Computed values

Formula  Case  Functional  Remark  ΔE<sub>ads</sub> for the molecularly adsorbed state (negative = stable) [eV]
amorphous SiO2 with 4.1 OH per nm²  Hf(NO3)4 adsorbed on a full inhibitor layer of acetic acid (bound by AcOH + OH* → C2H3O2* + H2O; 3.4 per nm²), 1.45 nm² cell  HSE06-D3(BJ)//r2SCAN+rVV10  not checked against measurements; one patch of a glass that a learned potential made; the slab has a lower form  -1.32
bare ruthenium(0001)  MoO2Cl2 adsorbed on a full inhibitor layer of butanethiol (bound by BuSH → C4H9S* + ½ H2; 5.7 per nm²), less one molecule per cell,, 1.57 nm² periodic slab model  optB88-vdW//r2SCAN+rVV10  not checked against measurements; it binds more strongly between the inhibitors; the adsorbed precursor is ionized, so this holds only at about one per cell  -1.06
amorphous Si<sub>3</sub>N<sub>4</sub> surface with 4.3 NH<sub>2</sub> nm⁻² and 4.3 NH nm⁻²  MoO2Cl2 adsorbed on a full inhibitor layer of pivalic acid (bound by tBuCOOH + NH2* → C5H9O2* + NH3; 3.4 per nm²), 1.16 nm² periodic slab model  r2SCAN+rVV10  not checked against measurements; one patch of a glass that a learned potential made; the slab has a lower form  -0.34
bare tungsten(110)  H2O adsorbed on a full inhibitor layer of butylphosphonic acid (bound by BuPO3H2 → PC4H10O3* + ½ H2; 5.4 per nm²), 1.48 nm² periodic slab model  r2SCAN+rVV10  this method missed its lab check on layers' densities and losses  -0.33